First-principles data

[HSE12s] Zr6PdIn [I4/mmm, No. 139], (100)-oriented surface, 4.4 Å film (remark: doubtful: it includes the strain energy of another functional's geometry): surface formation energy = 1.49 J m⁻²
[GGA-PBEsol] Fr2MgF4 [I4/mmm, No. 139], (100)-oriented surface, 6.3 Å film: surface formation energy = 0.34 J m⁻²
[LDA] TiTaSi [P4/nmm, No. 129], (100)-oriented surface, 10.7 Å film (remark: doubtful: it includes the strain energy of another functional's geometry): surface formation energy = 2.91 J m⁻²
[rev-vdW-DF2] Ti2Pt [I4/mmm, No. 139], (100)-oriented surface, 7.8 Å film (remark: doubtful: it includes the strain energy of another functional's geometry): surface formation energy = 2.54 J m⁻²